Compound, System, Method, Lowest Wiberg bond order from Ni to Cl, Highest Wiberg bond order from Ni to Cl, Wiberg bond order from Ni to water
aqueous species NiCl4(H2O)2⁻, "octahedral, S = 1/2", ωB97M-V/SMD//B3LYP-D4 with no outer waters, 0.39, 0.41, 0.15